formula, case, method, remark, result
non-defect Si–Si bond near the interface of Si(001) covered by SiO₂, "0.2 Å into the amorphous SiO2 from interface 2, at a site bonded to 1 O + 3 Si, Fermi level at the VBM of Si", HISS, one site in one model; not checked against measurements, formation energy from the neutral site as built (charge 0) 0.00 eV
"regular C-C bond near the SiO₂/4H-SiC interface (polar faces, model 4)", "1.1 Å into the 4H-SiC from interface 1, the Si face, (0001), of 4H-SiC against SiO2, at a site bonded to 1 C + 3 Si, Fermi level at the VBM of 4H-SiC", DFT-HSE06, one site in one model; not checked against measurements, formation energy from the neutral site as built (charge 0) 0.00 eV; formation energy from the neutral site as built (charge -1) 4.35 eV; formation energy from the neutral site as built (charge -2) 8.06 eV
regular O atom (as a self-trapping site) near the interface of amorphous HfO2 on amorphous In3GaZn2O8, "5.3 Å into the amorphous HfO2 from interface 2, at a site bonded to 2 Hf, Fermi level at the VBM of amorphous In3GaZn2O8", DFT-HSE06, one site in one model; not checked against measurements, formation energy from the neutral site as built (charge 0) 0.00 eV